Computed values

## monoclinic Na6Al2AsP3 [Cm]
HSE06 results
remark: doubtful: it includes the strain energy of another functional's geometry
mixing enthalpy with respect to Ibam Na3AlAs2 and Ibam Na3AlP2: 0.898 meV atom⁻¹